the gas-phase reaction AsH2(tBu) + H2O → AsH(tBu)(OH) + H2 by ωB97M-V//PBE0-D3(BJ) (remark: not checked against measurements) -> reaction enthalpy ΔHr at T = 298 K 25.2 kJ mol⁻¹, free energy change ΔG for the reaction at 298 K, 1 bar 33 kJ mol⁻¹, free energy change ΔG for the reaction at 500 K, 1 bar 38 kJ mol⁻¹, free energy change ΔG for the reaction at 700 K, 1 bar 42 kJ mol⁻¹
gas-phase reaction GaMe2(NEtMe) → GaMe2(NHMe) + C2H4 by PBE0-D3(BJ) (remark: not checked against measurements) -> reaction enthalpy ΔHr at T = 298 K 91.0 kJ mol⁻¹, reaction entropy at 298 K and 1 bar 163 J/(mol K)
gas-phase reaction Si2Cl6 → SiCl2SiCl3 + Cl by rev-vdW-DF2//PBE0-D3(BJ) (remark: not checked against measurements) -> reaction enthalpy ΔrH at T = 298 K 429.3 kJ mol⁻¹
gas-phase reaction TaF5 → TaF4 + F by CCSD(T)//PBE0-D3(BJ) -> reaction enthalpy ΔrH at T = 298 K 584.2 kJ mol⁻¹
gas-phase protolysis Pt(MeCp)(CH3)3 + CH3CH(CH3)OH → Pt(CH3CH(CH3)O)(MeCp)(CH3)2 + CH4 by PW6B95-D3(BJ)//ωB97X-D3(BJ) (remark: the same calculation in ωB97M-V missed its lab check on transition metals' reaction enthalpies) -> enthalpy change of the reaction at 298 K 16.8 kJ mol⁻¹
ligand redistribution TiI4(g) + AlH(CH3)2(g) → TiHI3(g) + Al(CH3)2I(g) by CCSD(T)//ωB97X-D3(BJ) (remark: not checked against measurements) -> enthalpy change of the reaction at 298 K 18.2 kJ mol⁻¹
the gas-phase reaction Si(OtBu)4 + NH3 → Si(NH2)(OtBu)3 + tBuOH by PBE0-D3(BJ) (remark: not checked against measurements) -> reaction enthalpy ΔHr at T = 298 K 54.7 kJ mol⁻¹, reaction entropy at 298 K and 1 bar 55 J/(mol K)
gas-phase reaction HfF4 + NH3 → HfF3(NH2) + HF by ωB97M-V//PBE0-D3(BJ) (remark: not checked against measurements) -> reaction enthalpy ΔHr at T = 298 K 104.1 kJ mol⁻¹, free energy change ΔG for the reaction at 298 K, 1 bar 96 kJ mol⁻¹, free energy change ΔG for the reaction at 500 K, 1 bar 91 kJ mol⁻¹, free energy change ΔG for the reaction at 700 K, 1 bar 85 kJ mol⁻¹
gas-phase reaction MoH6 + H2O → MoH5(OH) + H2 by ωB97M-V//PBE0-D3(BJ) (remark: not checked against measurements) -> reaction enthalpy ΔHr at T = 298 K -154.0 kJ mol⁻¹, free energy change ΔG for the reaction at 298 K, 1 bar -151 kJ mol⁻¹, free energy change ΔG for the reaction at 500 K, 1 bar -149 kJ mol⁻¹, free energy change ΔG for the reaction at 700 K, 1 bar -148 kJ mol⁻¹
gas-phase addition Nb((CH3)3CN)(N(CH3)2)3 + SiH4 → NbH(SiH3NC(CH3)3)(N(CH3)2)3 by PBE0-D3(BJ)//ωB97X-D3(BJ) (remark: not checked against measurements) -> enthalpy change of the reaction at 298 K -7.8 kJ mol⁻¹
gas-phase reaction Si(CH3)3(NHSi(CH3)3) + SiH3OH → Si(CH3)3(OSiH3) + Si(CH3)3(NH2), second reactant: a molecular model of a lone silanol, in its smallest model; surface modeled: silica by PBE0-D3(BJ)//ωB97X-D3(BJ) (remark: not checked against measurements) -> enthalpy change of the reaction at 298 K -49.8 kJ mol⁻¹
gas-phase protolysis Pt(CH3)2(cod) + HCOOH → Pt(HCOO)(CH3)(cod) + CH4, cod: 1,5-cyclooctadiene by PW6B95-D3(BJ)//ωB97X-D3(BJ) (remark: the same calculation in ωB97M-V missed its lab check on transition metals' reaction enthalpies) -> enthalpy change of the reaction at 298 K -70.9 kJ mol⁻¹
gas-phase reaction cyclo[CH(CH2CH3)CH2CH2CH2CH2CH2] → cyclo[CH(CH2CH3)CH2CH2CH2CHCH] + H2 by rev-vdW-DF2//PBE0-D3(BJ) (remark: not checked against measurements) -> reaction enthalpy ΔrH at T = 298 K 109.4 kJ mol⁻¹
gas-phase reaction Zn(OiPr)2 → Zn(OH)(OiPr) + propene by r2SCAN-D4//PBE0-D3(BJ) (remark: not checked against measurements) -> reaction enthalpy ΔHr at T = 298 K 63.8 kJ mol⁻¹
gas-phase reaction SiF2I2 → SiF2I + I by ωB97M(2)//PBE0-D3(BJ) -> reaction enthalpy ΔrH at T = 298 K 311.3 kJ mol⁻¹
gas-phase reaction GeH3(NEt2) → GeH4 + EtN=CHMe by r2SCAN-D4//PBE0-D3(BJ) (remark: not checked against measurements) -> reaction enthalpy ΔHr at T = 298 K 60.6 kJ mol⁻¹
the gas-phase addition WOCl4 + SiH2Cl2 → W(SiH2ClO)Cl5 by PW6B95-D3(BJ)//ωB97X-D3(BJ) (remark: not checked against measurements) -> enthalpy change of the reaction at 298 K -8.1 kJ mol⁻¹
gas-phase reaction Ti(C5Me5)(OMe)3 + H2 → TiH(OMe)3 + C5Me5H by ωB97M-V//PBE0-D3(BJ) (remark: not checked against measurements) -> reaction enthalpy ΔHr at T = 298 K 139.6 kJ mol⁻¹, free energy change ΔG for the reaction at 298 K, 1 bar 115 kJ mol⁻¹, free energy change ΔG for the reaction at 500 K, 1 bar 99 kJ mol⁻¹, free energy change ΔG for the reaction at 700 K, 1 bar 84 kJ mol⁻¹
gas-phase reaction Al(C2H5)2(CH3O) → AlH(C2H5)2 + HCHO by RPBE//PBE0-D3(BJ) (remark: not checked against measurements) -> reaction enthalpy ΔrH at T = 298 K 189.1 kJ mol⁻¹
gas-phase reaction WH2Cp2 → WCp2 + H2 by optB88-vdW//PBE0-D3(BJ) (remark: not checked against measurements) -> reaction enthalpy ΔrH at T = 298 K 182.4 kJ mol⁻¹
the gas-phase reaction ReO3Me + H2O → ReO3(OH) + CH4 by ωB97M(2)//PBE0-D3(BJ) (remark: not checked against measurements) -> reaction enthalpy ΔHr at T = 298 K -50.0 kJ mol⁻¹
gas-phase reaction HfH4 + H2S → HfH3(SH) + H2 by PBE0-D3(BJ) (remark: not checked against measurements) -> reaction enthalpy ΔHr at T = 298 K -142.9 kJ mol⁻¹, reaction entropy at 298 K and 1 bar -1 J/(mol K)
the gas-phase reaction SiMe3(StBu) → SiMe3(SH) + Me2C=CH2 by CCSD(T)//PBE0-D3(BJ) (remark: not checked against measurements) -> reaction enthalpy ΔHr at T = 298 K 66.6 kJ mol⁻¹
gas-phase reaction Cu(OEt) → CuH + MeCHO by ωB97M(2)//PBE0-D3(BJ) (remark: not checked against measurements) -> reaction enthalpy ΔHr at T = 298 K 55.2 kJ mol⁻¹
gas-phase reaction Sr(OiPr)2 → Sr(OH)(OiPr) + propene by ωB97M-V//PBE0-D3(BJ) (remark: not checked against measurements) -> reaction enthalpy ΔHr at T = 298 K 60.0 kJ mol⁻¹, free energy change ΔG for the reaction at 298 K, 1 bar 8 kJ mol⁻¹, free energy change ΔG for the reaction at 500 K, 1 bar -30 kJ mol⁻¹, free energy change ΔG for the reaction at 700 K, 1 bar -69 kJ mol⁻¹
gas-phase reaction Al(N(CH3)2)Br2 → AlHBr2 + CH3NCH2 by r2SCAN-D4//PBE0-D3(BJ) (remark: not checked against measurements) -> reaction enthalpy ΔrH at T = 298 K 189.1 kJ mol⁻¹
the gas-phase reaction MgCp2 + HF → MgCpF + CpH by r2SCAN-D4//PBE0-D3(BJ) (remark: not checked against measurements) -> reaction enthalpy ΔHr at T = 298 K -22.3 kJ mol⁻¹
gas-phase reaction Al(CH3CH(CH3)O)(CH3)2 + Si(O)(OSiH3)2 → Al(OSi(OSiH3)2(OCH(CH3)2))(CH3)2, second reactant: a molecular model of a silanone, which is an Si=O; surface modeled: silica by ωB97M-V//ωB97X-D3(BJ) (remark: not checked against measurements; the new group bends back onto the metal, which a surface may not allow) -> enthalpy change of the reaction at 298 K -339.0 kJ mol⁻¹, Gibbs free energy change for the reaction at 100 °C and 1 bar -256.9 kJ mol⁻¹, Gibbs free energy change for the reaction at 200 °C and 1 bar -235.1 kJ mol⁻¹, Gibbs free energy change for the reaction at 300 °C and 1 bar -213.6 kJ mol⁻¹, Gibbs free energy change for the reaction at 400 °C and 1 bar -192.4 kJ mol⁻¹
gas-phase reaction CH3C(CH2)NC(CH3)NCCH2 → CH3C(NH)NCCH2 + CH2CCH2 by rev-vdW-DF2//PBE0-D3(BJ) (remark: not checked against measurements) -> reaction enthalpy ΔrH at T = 298 K 136.3 kJ mol⁻¹
gas-phase abstraction from HfI4 by CH3 to form HfI3 and CH3I by ωB97M-V//ωB97X-D3(BJ) (remark: this method missed its lab check on transition metals' reaction enthalpies; strong spin-orbit coupling is left out) -> enthalpy change of the reaction at 298 K 104.9 kJ mol⁻¹, Gibbs free energy change for the reaction at 100 °C and 1 bar 94.1 kJ mol⁻¹, Gibbs free energy change for the reaction at 200 °C and 1 bar 90.9 kJ mol⁻¹, Gibbs free energy change for the reaction at 300 °C and 1 bar 87.9 kJ mol⁻¹, Gibbs free energy change for the reaction at 400 °C and 1 bar 85.0 kJ mol⁻¹
gas-phase reaction between MoO2F2 and Si2H6 yielding the addition product MoO(SiH3O)(SiH3)F2 by r2SCAN-D4//ωB97X-D3(BJ) (remark: not checked against measurements) -> enthalpy change of the reaction at 298 K -52.7 kJ mol⁻¹
ligand redistribution SiCl4(g) + SiH(CH3)3(g) → SiHCl3(g) + SiCl(CH3)3(g) by r2SCAN-D4//ωB97X-D3(BJ) (remark: not checked against measurements) -> enthalpy change of the reaction at 298 K -27.2 kJ mol⁻¹